First-principles data

Ti₂Mo₄Al₃C₃ in C2/c, #15; r2SCAN; ρλ along the worst axis: 35.8 ×10⁻¹⁶ Ω m²
La₂FeGe₂ in C2/m, #12; r2SCAN; ρλ along the worst axis: 164 ×10⁻¹⁶ Ω m²
Ta₅Ga₂Sb in Fmmm, #69; r2SCAN; ρλ along the worst axis: 25.9 ×10⁻¹⁶ Ω m²
La₂Pd₆Si in Immm, #71; r2SCAN; ρλ along the worst axis: 54.5 ×10⁻¹⁶ Ω m²
Ti₉O₂N₄ in P3̄c1, #165; r2SCAN; ρλ along the worst axis: 21.1 ×10⁻¹⁶ Ω m²
CuGaAl in P4₂/mmc, #131; r2SCAN; ρλ along the worst axis: 10.0 ×10⁻¹⁶ Ω m²
CoRuSe₄ in P2₁/c, #14; r2SCAN; ρλ along the worst axis: 109 ×10⁻¹⁶ Ω m²; current spin polarization: 96 %
Sr₃ZnAs₃ in Cmce, #64; r²SCAN+rVV10; ρλ along the worst axis: 47.6 ×10⁻¹⁶ Ω m²
La₅AsS₄ in I4/mmm, #139; r²SCAN+rVV10; ρλ along the worst axis: 20.7 ×10⁻¹⁶ Ω m²
TaNb2Rh in P42/mmc; r2SCAN; ρλ along the worst axis: 16.2 ×10⁻¹⁶ Ω m²
FeNi₂Pt₆ in P4₂/mnm, #136; r2SCAN; ρλ along the worst axis: 11.5 ×10⁻¹⁶ Ω m²; current spin polarization: -2 %
HfTi3Zn2 in P4mm; r2SCAN; ρλ along the worst axis: 17.8 ×10⁻¹⁶ Ω m²
Mg₃Pd₄Ga₄ in Immm, #71; r2SCAN; ρλ along the worst axis: 16.7 ×10⁻¹⁶ Ω m²
LaNiRu in Imma, #74; r2SCAN; ρλ along the worst axis: 28.2 ×10⁻¹⁶ Ω m²; current spin polarization: -1 %
La₅Ni₂Zn in I4/mcm, #140; r2SCAN; ρλ along the worst axis: 26.8 ×10⁻¹⁶ Ω m²; current spin polarization: -9 %
CuGaTe₂ (copper gallium telluride) in R3m, #160; r²SCAN+rVV10; ρλ along the worst axis: 128 ×10⁻¹⁶ Ω m²
SrScAu₂Ga₂ in P3̄m1, #164; r2SCAN; ρλ along the worst axis: 27.9 ×10⁻¹⁶ Ω m²
Ca₂AgAu₃ in Cm, #8; r2SCAN; ρλ along the worst axis: 23.3 ×10⁻¹⁶ Ω m²
Ba2Pt3InSn4 in P-4m2; r2SCAN; ρλ along the worst axis: 33.2 ×10⁻¹⁶ Ω m²
Mn₂NiPd₆ in Fmmm, #69; r2SCAN; ρλ along the worst axis: 17.9 ×10⁻¹⁶ Ω m²
Ba8Au2O in C2/m; r²SCAN+rVV10; ρλ along the worst axis: 84.8 ×10⁻¹⁶ Ω m²; current spin polarization: -21 %
Sr₂PtCu in R3m, #160; r²SCAN+rVV10; ρλ along the worst axis: 20.8 ×10⁻¹⁶ Ω m²
MoFe₂Ge₃ in Pmc2₁, #26; r2SCAN; ρλ along the worst axis: 45.2 ×10⁻¹⁶ Ω m²; current spin polarization: 57 %
La₂TaIr₄Si₃ in P4̄m2, #115; r2SCAN; ρλ along the worst axis: 56.4 ×10⁻¹⁶ Ω m²